1. ScGe (I4$_1$/amd, No. 141): r2SCAN D(E$_F$) 0.75 per eV per atom